Calculated properties

Compound & Space group & System & Functional & Remark & Result \\
\hline
tetragonal ZrNiAuSi$_{2}$ & I$\bar{4}$m2 & - & HSE & - & bulk modulus B$_{0}$ 170 GPa \\
trigonal Ca$_{2}$CdO$_{3}$ & P$\bar{3}$m1 & - & DD-PBE0 & - & calculated E$_{g}$ 4.44 eV \\
tetragonal TiCo$_{5}$Al$_{4}$ & P4/mmm & uniaxially strained by +2% along [110] & SevenNet-l3i5 (machine-learned potential) & - & V/N 12.0 Å³/atom \\
trigonal TiMo$_{5}$ & P$\bar{3}$m1 & - & HSE & - & calculated E$_{g}$ 0.00 eV \\
Sr4Ag3Sn & Pmm2 & +2% biaxial strain in the (001) plane & GGA-PBEsol & - & V/N 32.0 Å³/atom \\
Co2PtPdNi4 & Pmm2 & - & rMS-RPBEl & - & electronic DOS in a window of about ±0.2 eV centered on the Fermi energy 0.888 states/eV per atom; spin polarization near the Fermi level -65.39 %; highest spin magnetic moment among all atomic sites 2.016 Bohr magnetons \\
orthorhombic CoPd$_{2}$ & Immm & ε$_{biax}$ = +2.25% in the (001) plane, all other strains zero & GGA-PBEsol & doubtful & strain energy 18.47 meV atom⁻¹ \\
tetragonal MnFe$_{2}$Pt$_{9}$ & P4/mmm & - & HSE03 & not the ground state & electronic DOS in a window of about ±0.4 eV centered on the Fermi energy 0.422 states/eV per atom; spin polarization near the Fermi level 4.35 %; highest spin magnetic moment among all atomic sites 4.348 Bohr magnetons \\